Al (fcc) Σ=3 asymmetric tilt boundary, GB planes (441)/(225), rotation axis [1-10]
functional: r2SCAN meta-GGA
remark: not checked against measurements
W_sep (to plain, relaxed crystal faces): 1.90 J/m^2
work of separation of the perfect crystal along the grain boundary planes: 2.18 J/m^2

Σ49 (853)[-111] symmetric tilt grain boundary in diamond-cubic Si
functional: r2SCAN meta-GGA
remark: not checked against measurements; a lower structure may exist; may depend on the cell's size
W_sep (to plain, relaxed crystal faces): 2.42 J/m^2

Σ51 (772)[1-10] symmetric tilt grain boundary in bcc Nb
functional: r2SCAN meta-GGA
remark: not checked against measurements; may depend on the cell's size
W_sep (to plain, relaxed crystal faces): 3.75 J/m^2

(11-23)[1-100] symmetric tilt grain boundary in AlB2-type TiB2
functional: r2SCAN meta-GGA
remark: not checked against measurements
W_sep (to plain, relaxed crystal faces): 4.35 J/m^2
work of separation of the perfect crystal along the grain boundary planes: 7.59 J/m^2